Calculated properties

one H2 molecule on free-standing monolayer h-BN with a 13-atom hole (the three rings about one B) whose 9 rim atoms each carry one H (in its physisorption well) was studied in r2SCAN+rVV10, where its largest sheet-atom displacement equals 0.08 Å and its total spin magnetic moment equals 0.00 μB.